Compound	Space group	Case	Theory	Remark	Result	measured
Ba2CuZn	P63/mmc	-	r²SCAN	-	r2SCAN resistivity of a square wire of width 8 nm at 300 K, including any spin-orbit correction 60.1 μΩ cm; Drude momentum relaxation time of electrons at 300 K in r2SCAN, with any spin-orbit coupling correction included 8.6 fs; ρ_ph(77 K) from Ziman's formula (r2SCAN, with any SOC correction) 10.53 μΩ cm; plasma energy ħω_p (r2SCAN) 3.48 eV; (1/ρ)(dρ/dT) of the phonon-limited resistivity at 300 K in r2SCAN with any SOC correction 0.340 % per K; resistivity anisotropy ρ_max/ρ_min (r2SCAN, with any spin-orbit correction) 1.22	-
Cs2ZrCl4F2	C2/m, no. 12	-	rev-vdW-DF2	-	magnetization M 0.00 μB per atom	-
ZrMoN2	Pnma, no. 62	-	r2SCAN+rVV10	-	formation energy per atom -1.36 eV/atom	-
Pr2PdO4	Cmce, no. 64	-	HSE06	4f levels left out	computed direct band gap 1.53 eV; computed E_g (with SOC) 1.43 eV	-
Ta4NbB6	Cmmm, no. 65	-	r²SCAN	-	shear modulus 227 GPa; Young's modulus 545 GPa	-
ordered Sr0.25Ca0.75O	Pm-3m, no. 221	-	r²SCAN	-	fraction of the positive contribution to thermal expansion canceled by modes with negative Grüneisen parameters at 300 K (r2SCAN) 0.00 %; fully quasi-harmonic mean linear thermal expansivity at T = 300 K computed with r2SCAN 14.0 ppm/°C	-
glaucochroite (CaMnSiO4)	-	-	r2SCAN+U	-	shear modulus 50 GPa; Young's modulus 130 GPa	-
Sc12Ni6Bi	R-3, no. 148	-	r²SCAN	-	magnetization M 0.00 μB per atom	-
AsSe2	P2_1, no. 4	-	r2SCAN+rVV10	-	shear modulus 11 GPa; Young's modulus 28 GPa	-
CsK2SnTe3	P21/c	-	r2SCAN+rVV10	-	shear modulus 9 GPa; Young's modulus 22 GPa	-
MnVO4	Pnma, no. 62	-	r2SCAN+U	-	mass density 3.88 g/cc; signed distance to the hull of all other phases (positive above) 3 meV atom⁻¹	-
Zn3BeTe4	I-42m, no. 121	-	r2SCAN+rVV10	-	cell volume per atom 26.7 Å³/atom	-
kesterite Cu2BeSnS4	-	-	HSE06	-	computed direct band gap 1.75 eV	-
Ti6In2O	C2/m, no. 12	-	r2SCAN, with independent particles	-	extinction coefficient k of the film at 248 nm 2.13; n (film, λ = 248 nm) 1.92	-
ordered ZnSe0.8S0.2	I-4, no. 82	(1 3 0) surface	r²SCAN	-	surface energy σ 0.60 J m-2	-
alpha-magnesium bismuthide	-	(10-11) surface	r2SCAN+rVV10	-	surface energy σ 0.58 J m-2	-
Ce2Co3Ga5	Ibam, no. 72	(0 1 1) surface	r²SCAN	-	surface energy σ 1.27 J m-2	-
epsilon-tetramanganese nitride	-	-	r²SCAN	-	magnetization M 1.16 μB per atom	saturation moment per atom = 0.2 μB (0 K)
Sc2Mg2Ag	I4/mmm, no. 139	-	r2SCAN with the coupling to phonons	-	electronic specific heat coefficient γ calculated with r2SCAN 10.51 mJ/(mol K²)	-
ordered W0.5Mo0.5Si2	P4/mmm, no. 123	(1 1 0) surface	r²SCAN	-	WF 4.17 eV	-
beta-manganese dioxide	-	-	r²SCAN	-	bulk modulus K 256 GPa	bulk modulus = 260 GPa (pyrolusite, isothermal)
La3ZnO	Imma, no. 74	-	isotropic Eliashberg theory in PBEsol	-	isotropic Migdal–Eliashberg critical temperature 0.5 K	-
InGeTe	R-3m	-	vdW-DF3-opt2	-	mass density 5.55 g/cc; signed distance to the hull of all other phases (positive above) 41 meV atom⁻¹; DOS(E_F) 0.03 per eV per atom	-
InSiS3	P-31m	temperature: 300, mass of: In, mass: 54.9	Boltzmann equation in the hybrid HSE06+D3, with In's mass set to 54.9	relaxed again to a c axis 7% shorter than its try's	direction-averaged lattice thermal conductivity κ_lat at 300 K from the HSE06 phonon BTE with one element's atomic mass altered 7.26 W/mK; κ_L along the highest-κ_L direction with one element's mass modified (BTE, HSE06, 300 K) 9.37 W/mK; smallest eigenvalue of κ_lat (HSE06, phonon BTE, T = 300 K, one element's mass altered) 3.05 W/mK; lattice thermal conductivity anisotropy ratio κ_max/κ_min at 300 K (BTE, HSE06, one element's mass changed) 3.08; HSE06-BTE mean phonon thermal conductivity κ_ph at 300 K with no isotope disorder and the mass of one element substituted 7.30 W/mK; mean frequency-normalised phonon broadening at 300 K from HSE06 Boltzmann transport with one element's atomic mass artificially changed 1.53 %	-
Fe3Co	P4/mmm, no. 123	start: r²SCAN	G0W0 from r2SCAN	-	inelastic lifetime τ of 2 eV electrons in the G0W0 approximation 8.8 fs; inelastic mean free path of electrons at 2 eV from one-shot GW 2.6 nm; G0W0 quasiparticle lifetime of holes 2 eV below the Fermi level 7.7 fs; hole λ_inel (2 eV, G₀W₀) 1.2 nm; inelastic mean free path of electrons at 5 eV from one-shot GW 1.2 nm; ratio of majority-spin to minority-spin electron inelastic mean free paths at 2 eV (G0W0) 10.3	-
Ti4BN3	Cmcm, no. 63	-	r²SCAN	-	computed bandgap energy 0.00 eV	-
Mg3MnTe4	Pmm2	-	r²SCAN	-	bulk modulus K 38 GPa	-
alpha-bismuth niobate	-	(0 0 1) surface	r²SCAN	-	surface energy σ 0.80 J m-2	-
rock-salt terbium monosulfide	-	-	r²SCAN	-	minimum plasma frequency over polarization directions 7.06 eV; intermediate-to-maximum principal plasma frequency ratio 1; fraction of incident solar radiation absorbed by a flat surface 19 %; visible light transmittance of a film 10 nm thick 78 %; negative of the ratio of the real to the imaginary part of the permittivity at 633 nm 4.96; power reflection coefficient at 633 nm 88 %	-
La3Mg4Si4	Immm, no. 71	-	r²SCAN	-	mass density 4.02 g/cc; signed distance to the hull of all other phases (positive above) 38 meV atom⁻¹; atomization energy per atom 3.92 eV/atom; DOS(E_F) 0.36 per eV per atom	-
Cu2MgIn2S5	Cm, no. 8	-	HSE06	-	computed bandgap energy 1.29 eV	-
Ca3Bi2Te6	R-3m, no. 166	-	G0W0 with spin-orbit coupling	-	computed bandgap energy 0.79 eV	-